Simulation summary

Within rev-vdW-DF2 with HSE06 band edges, the Cd_Al defect in Al3N4Y in #8 (chemically ordered alloy, 2a site, 4 N neighbors, mean bond length 1.96 Å, elemental reservoirs) (remark: not converged with the cell's size; not checked against measurements) is found to have a formation energy with Fermi level in mid gap of 3.41 eV and a most stable charge with Fermi level in mid gap of -1 e.